First-principles data

HISS run on BaFe₂O₆Sr₂ in I4/mmm, No. 139, (101) slab, 11.3 Å thick film (remark: not the ground state) finished: net moment = 0.9 μB/atom
PBEsol run on Cl₆CsInMn in P312, No. 149, (11-20) slab, 6.5 Å thick film finished: net moment = 0.6 μB/atom
r2SCAN run on NiO₄W in P2₁/c, No. 14, (010) slab, 7.0 Å thick film finished: net moment = 0.3 μB/atom
HSE06 run on F₆KMnV in P312, No. 149, (11-20) slab, 8.2 Å thick film finished: net moment = 0.8 μB/atom
BLYP run on MnSb₂Sr in P4/nmm, No. 129, (100) slab, 4.4 Å thick film (remark: not the ground state) finished: net moment = 0.9 μB/atom
r2SCAN run on VWO5 in P1 finished: net moment = 0.1 μB/atom
PBEsol run on B₂CCo₂Gd in I4/mmm, No. 139, (100) slab, 3.5 Å thick film finished: net moment = 1.1 μB/atom
mBEEF run on SrCo2Ga2 in I4/mmm, (100) surface, 8.3 Å film finished: net moment = 0.5 μB/atom